First-principles data

hcp Tb was studied in revPBE (remark: 4f moments left out), where its spin moment of Tb equals 0.00 μB. When it is measured, the ordered moment is 9.5 μB (hcp, for Tb, neutron diffraction).